{"formula": "CH3OH adsorbed on Ru(0001)", "xc": "rev-vdW-DF2", "minimum bond length from adsorbed-species oxygen to surface ruthenium [angstrom]": 2.25, "adsorbate C–H bond length [angstrom]": 1.10, "adsorbate C–O bond length [angstrom]": 1.45, "adsorbate O–H bond length [angstrom]": 0.98}